hexagonal Fe₆ZnSi (P6̄m2, hexagonal); WC; density of states within about 0.2 eV of the Fermi level 0.868 states/eV per atom; spin polarisation near the Fermi level 3.05 %; largest spin moment on one atom 2.141 μB
ZnSnSeTe (P3m1); r2SCAN+rVV10; volume 29.3 Å³ per atom
cubic RuIr₇ (Fm3̄m, cubic); LDA; density of states within about 0.2 eV of the Fermi level 0.988 states/eV per atom
monoclinic TiSnPtSe₆ (Cm, monoclinic), constrained to the TiSnPtS₆ lattice; HSE06; calculated band gap 0.84 eV